Calculated properties

InGaZnO4 (space group P2/m), Re on Ga's site, Ga and Zn ordered in rows, charge +3, spin 1/2, about Cs symmetry, nucleus: Zn with 4 O at 1.91 to 2.10 Å, 3.34 Å from the atom with the most spin, mean of 2 alike by PBEsol on HSE06 geometries (remark: the isotropic part lacks core polarization) → ⁶⁷Zn Fermi contact parameter a 1.20 MHz, ⁶⁷Zn anisotropic hyperfine constant b (A∥ = a + 2b) 0.13 MHz
wurtzite ZnO (space group P63mc), N on O's site next to interstitial Zn, charge +2, spin 1/2, about C1 symmetry, nucleus: Zn with 4 O at 1.92 to 2.26 Å, 1 N at 2.11 Å and 5 Zn at 2.48 to 2.65 Å, part of the defect, 2.11 Å from the atom with the most spin by PBEsol on HSE06 geometries (remark: the isotropic part lacks core polarization) → ⁶⁷Zn Fermi contact parameter a -14.1 MHz, ⁶⁷Zn anisotropic hyperfine constant b (A∥ = a + 2b) -0.81 MHz